| compound | system | method | remark | isotropic ²⁷Al HFCC [MHz] | ²⁷Al dipolar hyperfine coupling b (A∥ = a_iso + 2b) [MHz] |
|---|---|---|---|---|---|
| 2H-AlN | Ni substitutional on Al, charge -1, spin 1, about Cs symmetry, nucleus: Al with 4 N at 1.86 to 1.90 Å, 3.04 Å from the atom with the most spin | DD-PBE0 on HSE06 geometries | the isotropic part lacks core polarization | 3.07 | 0.69 |